Computed values

Formula  Symmetry  Case  Method  Result
MoNi$_{2}$(11$\bar{2}$0) surface  P6/mmm  10.1 Å thick film  GAM  electronic density of states near the Fermi level (within about 0.2 eV) 1.240 states/eV per atom
Fe$_{3}$Co(100) surface  P4/nmm  8.4 Å thick film  r2SCAN meta-GGA  electronic density of states near the Fermi level (within about 0.2 eV) 0.609 states/eV per atom; spin polarisation of the electronic states near the Fermi level -55.06 %; maximum local spin moment 3.246 μ_B